Computed values

Within PBE, NdTiO2N (Pnma) is found to have an energy of formation of -2.6 eV per atom.

hexagonal Ba₃HfSnS₇ (P6₃, #173) was studied in r²SCANh, where its energy of formation equals -1.9 eV per atom.